amorphous HfO2 with 6.7 OH/nm², reaction [C8H17S]* + HfCp(NMe2)3 → NMe2* + [C8H17S]Hf(C5H5)(NMe2)2 (HfCp(NMe2)3 = (cyclopentadienyl)tris(dimethylamido)hafnium) at a full inhibitor layer of 1-octanethiol (bound by OctSH + OH* → C8H17S* + H2O; 4.2 per nm²), less one molecule per cell,, 1.19 nm² cell; rev-vdW-DF2//r²SCAN+rVV10 (remark: not checked against measurements; one patch of a glass that a learned potential made); energy of the adsorbed products relative to the separated reactants: -0.34 eV